Task: estimate the DFT-PBE result for ZrNbMn (Imma).
Answer: density of states within about 0.2 eV of the Fermi energy 0.879 states/eV per atom, spin polarization P close to the Fermi level 11.57 % and highest spin moment of any atom 0.512 Bohr magnetons

Q: What does DFT-PBEsol give for ordered W₀.₇₅Mo₀.₂₅O₃ (I4mm, tetragonal) (+1.6% uniaxial strain along [001], other dimensions held) (remark: doubtful)?
A: The electron effective mass m* is 0.23 mₑ.

Task: estimate the vdW-DF-C09 result for h-barium metatitanate.
Answer: calculated smallest direct gap 1.753 eV
In experiments on BaTiO3 (P4mm), the smallest direct gap is 3.05 eV (298 K, optical absorption).

Q: What does SevenNet-l3i5 (machine-learned potential) give for RbLiTa2O6 (R3m)?
A: The formation energy from the elements is -2.59 eV/atom.

Task: estimate the PBE+U result for FeLi₄O₁₂Te₃ (P2, monoclinic).
Answer: highest spin moment of any atom 4.300 Bohr magnetons

Q: What does hybrid DFT (HSE06) give for ZrSi2O6 (C222) (at 2 GPa)?
A: The calculated bandgap energy is 6.76 eV.

Q: What does optB88-vdW give for NbTi2MoS8 (P-6m2) (-1.6% uniaxial strain along [11-20])?
A: The density of states within about 0.4 eV of the Fermi energy is 0.374 states/eV per atom.

Q: What does MACE-MPA-0 (machine-learned potential) give for ordered Hf₀.₂₅Ti₀.₇₅O₂ (C222, orthorhombic)?
A: The formation energy from the elements is -3.33 eV/atom.

Q: What does DFT-PBE give for CsKClI (R3m)?
A: The calculated bandgap energy is 3.79 eV.

Q: What does DFT-PBEsol give for Ge3Si (P3m1) (+1.2% biaxial strain in the (0001) plane)?
A: The calculated bandgap energy is 0.00 eV.

Task: estimate the PET-MAD-S 1.6+D3(BJ) (machine-learned potential) result for HgLiP (F-43m, cubic).
Answer: compression modulus 60 GPa

Q: What does WC give for B₈MoTaZr₂ (Pmmm, orthorhombic)?
A: The density of states within about 0.4 eV of the Fermi energy is 0.282 states/eV per atom.